gaseous InCl3(CO), name: carbonyltrichloroindium | binary-encounter-Bethe (BEB) theory on Hartree-Fock orbitals with an ωB97M-V threshold (remark: not checked against measurements) | maximum total electron-impact ionization cross section: 15.1 Å² | electron energy E_max at peak ionization cross section: 77 eV
reduced-density amorphous InGaZnO4 (ρ = 5.24 g cm⁻³), H atom (neighbours Zn at 1.57 Å (which has 2 O), In at 2.08 Å (4 O); nearest O at 2.75 and 2.81 Å) at an O vacancy holding one H (charge 0; as H on metal; the missing O was bonded to 1 In and 2 Zn; nearest metals Zn at 1.8 Å, In at 1.9 Å, Zn at 2.1 Å, Zn at 2.5 Å and Zn at 3.2 Å) | LAK on r2SCAN geometries (remark: not checked against measurements; a learned potential made the glass; this form is never the stable one in HSE06) | ¹H Fermi contact hyperfine coupling: 4.1 MHz | principal ¹H hyperfine coupling constant of least magnitude: 3.3 MHz | intermediate-magnitude principal value of the ¹H hyperfine tensor: 3.6 MHz | principal value of A(¹H) with the largest magnitude: 5.4 MHz
reaction MoCl2* + H* → MoCl* + HCl* on the Mo(111) surface | harmonic transition-state theory on r2SCAN+rVV10//rev-vdW-DF2 (remark: the same calculation in rev-vdW-DF2 missed its lab check on barriers; only an estimate, as no saddle converged; a reactant or product has no intact minimum) | log10 of the forward reaction rate per site in s⁻¹ at unit coverages and 200 °C: -22.7 | log10 of the forward reaction rate per site in s⁻¹ at unit coverages and 300 °C: -16.3 | log10 of the forward reaction rate per site in s⁻¹ at unit coverages and 400 °C: -11.9
SiH3SiH2SiH2* → SiH2SiH2* + SiH3* on Si-terminated tetragonal WSi2(112) | r2SCAN+rVV10//rev-vdW-DF2 (remark: the same calculation in rev-vdW-DF2 missed its lab check) | transition-state energy relative to the adsorbed reactant: 0.73 eV
bare Co(0001) slab, reaction [C5H7O2]* + HfCl4 → Cl* + [C5H7O2]HfCl3* at a full inhibitor layer of acetylacetone (enol) (bound by Hacac → C5H7O2* + ½ H2; 2.7 per nm²), 1.47 nm² cell, gas at 10 Pa | transition-state theory on rev-vdW-DF2//r2SCAN+rVV10 (remark: not checked against measurements; from a constrained structure, not a true saddle; with estimated vibrations) | log10(k_rev/s⁻¹) at 250 °C: 10.0 | base-10 logarithm of the per-site forward rate in s⁻¹ at 250 °C, assuming no reverse reaction: 4.0
reaction Ru(cymene)* → Ru(cyclo[C(C(CH3)2)CHCHC(CH3)CHCH])* + H* on Ru(0001), cymene: p-cymene | rev-vdW-DF2 (remark: this method missed its lab check) | transition-state energy relative to the adsorbed reactant: 0.93 eV
amorphous In-Ga-Zn oxide (In:Ga:Zn = 1:3:2), O atom (bonded to 1 In, 1 Ga and 2 Zn; 3.53 Å from the defect) at interstitial H (charge +1; as a hydroxyl; nearest metals Ga at 2.4 Å, Zn at 2.5 Å, Zn at 2.8 Å, Zn at 2.9 Å and Zn at 2.9 Å) | LAK on r2SCAN geometries (remark: such values missed their lab check; a learned potential made the glass) | ¹⁷O quadrupolar coupling constant C_Q: 1.99 MHz
CO on the monoclinic HfO2(-111) facet, hydroxylated with 2.3 terminal and 2.3 bridging OH per nm² and carrying 2.3 H2O per nm², coverage 0.76 per nm², intact | r2SCAN+rVV10 | shortest C_ads–Hf_surf bond distance: 2.52 Å | maximum adsorption-induced C–O bond length change: -0.002 Å
8-cation-layer α-Al2O3(0001) slab (corundum, R-3c) in vacuum, indexed on a 4.8 × 4.8 × 13.0 Å cell, with 3 H2O taken up on each face per 20 Å² cell | LDA on r2SCAN+rVV10 geometries (remark: not checked against measurements; sensitive to the arrangement of H) | vacuum-level difference ΔE_vac between the two sides (absolute value): 0.01 eV
amorphous InGaO_x (In/Ga = 3/1), Ga atom (bonded to 6 O; to 5 O without the defect; 3.97 Å from the defect) at an O vacancy holding one H (charge -1; as H on metal; the missing O was bonded to 3 In and 1 Ga; nearest metals In at 2.1 Å, Ga at 2.2 Å, In at 2.5 Å, In at 2.7 Å and In at 3.7 Å) | r²SCAN (remark: such values missed their lab check; a learned potential made the glass; it may ionize in a larger cell; metals trap two of the electrons, and in HSE06 such forms are almost never as stable as charge +1) | gallium-71 quadrupolar coupling C_Q: 5.3 MHz | asymmetry parameter η of the electric field gradient tensor: 0.71
gas-phase reaction Ge(OH)4 → Ge(OH)3 + OH | r2SCAN-D4//PBE0-D3(BJ) (remark: not checked against measurements) | bond dissociation enthalpy at 298 K: 417.8 kJ/mol
a-HfO2/a-InGa3Zn2O8 stack, Zn atom (bonded to 4 O at 1.99 to 2.02 Å; 1.0 Å into the amorphous InGa3Zn2O8 from the interface) in a stack | r2SCAN ΔSCF on HSE06 geometries (remark: atoms' shifts narrowly missed their lab check; one small model of the interface) | Zn 2p core-level shift with respect to the mean binding energy in the a-InGa3Zn2O8 interior: 0.09 eV
RuO4 adsorbed on Cl-terminated Si(100)-(2×1) with one Cl per dimer atom, coverage 0.85 per nm², intact | RPBE-D3//r2SCAN+rVV10 (remark: not checked against measurements; at best metastable, as a reacted form is lower in r2SCAN+rVV10; a bond of the surface opens) | adsorption energy (negative if bound): -1.00 eV
baddeleyite (zirconium dioxide), Si–O complex (Si_Zr–O_i), charge 0 | r²SCAN | O Bader charge (one atom, 0.9 Å from the defect center): -0.83 e | O Bader charge (one atom, 1.9 Å from the defect center): -1.46 e | mean Bader charge on the 2 O atoms in the lower-valued of 2 groups at 2.0 Å from the defect centre: -1.45 e | q_Bader(O) for one atom 2.0 Å from the defect center (higher of 2 distinct values at this distance): -0.68 e | O Bader charge (one atom, 2.6 Å from the defect center): -1.49 e | O Bader charge (one atom, 2.8 Å from the defect center): -1.29 e
breakup of the free negative ion RuOBr2⁻ into RuOBr and Br⁻ fragments | ωB97M-V//ωB97X-D3(BJ) (remark: not checked against measurements; a ground state's spin is unsure) | ΔE of dissociation at 0 K: 2.81 eV
gallium antimonide-I, Ti interstitial defect (Ti_i) | HSE06 (remark: an unsure finite-size correction; a lower state may be missing; a charge may not be stable; this method missed its lab check on levels) | ZPL of the conduction-band-to-defect transition (initial charge state +2): 0.72 eV | Franck-Condon shift dFC for capture of an electron by a center of charge +2: 0.06 eV | PL band maximum ħω_max for radiative capture of a CBM electron in charge state +2: 0.66 eV | spectral width of the emission at T = 300 K (e⁻ capture, initial q = +2): 0.14 eV
antipolar orthorhombic (Pbca) Hf0.5Zr0.5O2 with Ge on 6.25% of the cation sites, clamped to the polar phase's (111) plane at -2% biaxial strain, in its own lowest orientation, one quasi-random Hf15Zr15Ge2O64 cell | LDA (remark: not checked against measurements) | calculated band-gap energy (counting any defect levels): 3.50 eV
a-HfO2/1L-MoS2 heterostructure, interstitial H (charge +1; 0.2 Å into the amorphous HfO2 from the interface; nearest its centre are H at 0.0 Å, O at 1.0 Å and S at 2.0 Å) in a stack | PBEsol on HSE06+D3(BJ) geometries (remark: atoms' shifts narrowly missed their lab check; one small model of the interface) | defect-induced O 1s BE shift in the initial-state approximation (one atom, 3.7 Å from the defect center): 0.18 eV | defect-induced Hf 4f BE shift in the initial-state approximation (one atom, 3.7 Å from the defect center): 0.17 eV | defect-induced S 2p BE shift in the initial-state approximation (one atom, 3.7 Å from the defect center): 0.13 eV
rock-salt TaC (space group Fm-3m) | RPBE + Boltzmann transport (remark: the same calculation in r2SCAN missed its lab check; the phonons aren't converged; the mean free path is too short for Boltzmann transport to be reliable) | phonon-limited electrical resistivity at 295 K: 18.4 uOhm cm | phonon-limited electrical resistivity at 373 K: 23.9 uOhm cm | phonon-limited electrical resistivity at 673 K: 44.0 uOhm cm
polar orthorhombic (Pca21) HfO2 with Y on 12.5% of the cation sites and Ta on 12.5% of the cation sites, stress-free, one quasi-random Hf24Y4Ta4O64 cell, uniform polarization reversal with the polar and spacer layers swapping roles | r2SCAN+rVV10 (remark: not checked against measurements; another path to the same state is lower) | activation barrier for ferroelectric switching: 70.3 meV per formula unit
NH3 adsorbate on a clean In0.5Ga0.5As(110) substrate, coverage 0.69 per nm², intact | HSE06-D3//r2SCAN+rVV10 (remark: the same calculation in r2SCAN+rVV10 missed its lab check; the alloy is an ordered stand-in) | adsorption energy (negative if bound): -1.30 eV
gaseous IrH(PF3)4⁻, doublet, anion of: hydridotetrakis(trifluorophosphine)iridium | ωB97X-D3(BJ) | Hirshfeld charge of the iridium atom: -0.26 e | Hirshfeld charge of the hydrogen atom: -0.06 e | least positive Hirshfeld charge on one trifluorophosphine ligand: -0.44 e | most positive Hirshfeld charge on one trifluorophosphine ligand: -0.08 e | Ir Hirshfeld spin population: 0.07 | H Hirshfeld spin population: 0.02
reaction [In(C5H7O2)(H2O)4]²⁺ ⇌ [In(C5H7O2)(OH)(H2O)3]⁺ + H⁺ in aqueous solution, ligand, in any protonation state: acetylacetonate | r2SCAN-D4/SMD//B3LYP-D4 with 12 explicit outer waters (remark: the same calculation in ωB97M-V/SMD missed its lab check; the method's mean absolute error on like measurements is 2.6 log units) | dissociation constant (pKa, 25 °C): 3.0
the reaction CH3CO* → CH3C* + O* on Rh(211) | harmonic transition-state theory on rev-vdW-DF2 (remark: this method missed its lab check on barriers) | 200 °C forward rate constant, log10(k/s⁻¹): 2.6 | 300 °C forward rate constant, log10(k/s⁻¹): 4.1 | 400 °C forward rate constant, log10(k/s⁻¹): 5.2 | log10 of the reverse rate constant in s⁻¹ at 300 °C, per site at unit coverages: 2.7